## Ca₂CdTe₃ [P3̄m1, #164]
r2SCAN+D4 results
static dielectric constant ε_0: 18.1

## Lu₂Si₂O₇ [C2/m, #12], (100) biaxial strain, ε = -1.5%
GGA-PBEsol results
static dielectric constant ε_0: 9.0

## Na2AgCl3 [Immm]
GGA-PBEsol results
static dielectric constant ε_0: 8.1

## Li₇O₂Cl₃ [I4/mmm, #139]
r²SCAN results
static dielectric constant ε_0: 16.6